{"formula": "Ge(100)-(2×1) slab fully F-capped at the dimers, one F per dimer atom", "case": "etch step (*Ge)GeF3 + Br(g) → *Ge• + GeBrF3(g) (Br• breaking the last Ge-Ge back bond; once the site has reacted with 2 F2), 1.28 nm² slab cell", "xc": "r²SCAN+rVV10", "remark": "its electronic state is in doubt; the saddle covers only a later part of the step", "vibrational zero-point correction to ΔE‡, relative to the first structure on the path [eV]": 0.00}
{"formula": "clean (111) surface of Pt", "case": "reaction SiH2Cl* → SiH2* + Cl* (further dissociation; following SiH2Cl2 → SiH2Cl* + Cl*; the grafted Si is bonded to one Pt of the surface), in-plane supercell area 1.07 nm²", "xc": "r²SCAN+rVV10", "remark": "its electronic state is in doubt", "zero-point vibrational energy correction to the barrier height [eV]": -0.03, "zero-point energy correction to the reaction energy [eV]": -0.03}
{"formula": "clean (111) surface of Rh", "case": "reaction SiMe3* → SiMe2* + Me* (further dissociation; following SiMe3(NMe2) → SiMe3* + NMe2*; the grafted Si is bonded to one Rh of the surface), in-plane supercell area 0.99 nm²", "xc": "r²SCAN+rVV10", "remark": "r2SCAN+rVV10's magnetism here may be an artefact", "zero-point vibrational energy correction to the barrier height [eV]": -0.02, "zero-point energy correction to the reaction energy [eV]": -0.03}
{"formula": "otherwise clean Si(001)-2×1", "case": "reaction SiH2Cl* → SiHCl* + H* (decomposition of an adsorbed fragment; the group's H moves to a surface Si atom that is three or more bonds from its site, and its Si atom bonds to a surface Si atom that is two bonds from its site) at the two atoms of one dimer (Ge-SiH2Cl and Ge-Cl), 2.36 nm² cell", "xc": "r²SCAN+rVV10", "remark": "other bonds change too; the reference surface relaxed to a lower form", "zero-point vibrational energy correction to the barrier height [eV]": -0.07}
{"formula": "α-cristobalite SiO2(101) with 4.9 single silanols per nm²", "case": "reaction Sn-O-H* + Ti(OMe)4 → Sn-O-Ti(OMe)3* + MeOH (next cycle's ligand exchange; following O-H* + SnCl4 → O-SnCl3* + HCl and then O-SnCl3* + H2O → O-SnCl2(OH)* + HCl and then O-SnCl2(OH)* + H2O → O-SnCl(OH)2* + HCl and then O-SnCl(OH)2* + H2O → O-Sn(OH)3* + HCl; the grafted Sn is bonded to one O and one OH of the surface), 1.63 nm² cell", "xc": "r²SCAN+rVV10", "remark": "other bonds change too; the starting surface has a lower form", "change in zero-point energy from the adsorbed initial state to the transition state [eV]": -0.09, "ZPE correction to the TS energy (relative to separated reactants) [eV]": -0.05, "zero-point energy correction to the reaction energy (separated reactants to separated products) [eV]": -0.01}
{"formula": "fluorinated wurtzite ZnO(10-10), with 11.9 F per nm²", "case": "ligand transfer F* + B(NMe2)3 → NMe2* + BF(NMe2)2, which hands NMe2 to a top Zn atom (originally bonded to 4 F and 1 O), 1.34 nm² cell", "xc": "r²SCAN+rVV10", "remark": "a structure isn't fully relaxed; its electronic state is in doubt; other bonds change too; the surface is metastable, as it has a lower form", "ZPE(TS) − ZPE(adsorbed state) [eV]": 0.00, "ZPE correction to the transition-state energy (vs. separated reactants) [eV]": -0.03}
{"formula": "bare (-111) surface of monoclinic HfO2", "case": "reaction CCTBA → CO* + C11H10Co2O5* (dissociative adsorption), in-plane supercell area 1.31 nm²", "xc": "r²SCAN+rVV10", "remark": "a more strongly bound state lies off this path", "change in activation energy on including ZPE, with the adsorbed state as the initial state [eV]": -0.11, "zero-point energy correction to the adsorption energy before reaction [eV]": 0.01}
{"formula": "clean (110) surface of Ta", "case": "reaction MoCl4* → MoCl3* + Cl* (further dissociation; following MoCl5 → MoCl4* + Cl*; the grafted Mo is bonded to four Ta of the surface), in-plane supercell area 1.23 nm²", "xc": "r²SCAN+rVV10", "remark": "the starting surface has a lower form", "zero-point vibrational energy correction to the barrier height [eV]": -0.02}
{"formula": "β-Si3N4(0001) with 6.0 NH2 and 6.0 NH per nm²", "case": "reaction N-H* + N-ZnEt* → (N)2Zn* + C2H6 (later ligand exchange; following N-H* + ZnEt2 → N-ZnEt* + C2H6; the grafted Zn is bonded to one N and one NH2 of the surface), 1.50 nm² cell", "xc": "r²SCAN+rVV10", "zero-point-energy contribution to the activation barrier [eV]": -0.14}
{"formula": "Si(100)-(2×1) slab fully Br-capped at the dimers, one Br per dimer atom", "case": "etch step (*Si)2SiBr2 + HBr(g) → (*Si)SiBr3 + *SiH (HBr breaking the Si-Si back bond; once the site has reacted with 1 Br2), 1.18 nm² slab cell", "xc": "r²SCAN+rVV10", "remark": "includes the strain of a crowded layer; one ligand starts as a bridge to another atom; other bonds change too; the saddle covers only a later part of the step", "ZPE(TS) − ZPE(adsorbed state) [eV]": -0.03, "ZPE correction to the transition-state energy (vs. separated reactants) [eV]": -0.01}
{"formula": "bare InP(111)A(2×2) slab", "case": "reaction AsH2C(CH3)3(g) → AsHC(CH3)3* + H* (dissociative adsorption; AsHC(CH3)3 goes to the In atom and H to the P atom) at two bonded surface atoms (bare In and bare P), in-plane supercell area 1.80 nm²", "xc": "r²SCAN+rVV10", "change in activation energy on including ZPE, with the adsorbed state as the initial state [eV]": -0.10, "ZPE correction to the transition state energy, referenced to the separated reactants [eV]": -0.09, "zero-point energy correction to the adsorption energy before reaction [eV]": 0.01, "change in the product's energy relative to the separated reactants on including ZPE [eV]": 0.00}
{"formula": "clean (111) surface of Pd", "case": "reaction MoCl5 → MoCl4* + Cl* (dissociative adsorption), in-plane supercell area 1.05 nm²", "xc": "r²SCAN+rVV10", "remark": "r2SCAN+rVV10's magnetism here may be an artefact", "change in activation energy on including ZPE, with the adsorbed state as the initial state [eV]": -0.01, "ZPE correction to the transition state energy, referenced to the separated reactants [eV]": 0.00, "zero-point energy correction to the adsorption energy before reaction [eV]": 0.01, "change in the product's energy relative to the separated reactants on including ZPE [eV]": 0.00}